At the WC level, ZrPt₄Hg₃Au (Fmm2) (remark: doubtful: it includes the strain energy of another functional's geometry) shows a ΔH_mix relative to ZrPt₄Au₄ (I4/mmm) and ZrPt₄Hg₄ (I4/mmm) of 1.594 meV per atom.
At the r2SCAN-L level, ZrPt₄HgAu₃ (Fmm2) (remark: doubtful: it includes the strain energy of another functional's geometry) shows a ΔH_mix relative to ZrPt₄Au₄ (I4/mmm) and ZrPt₄Hg₄ (I4/mmm) of -5.957 meV per atom.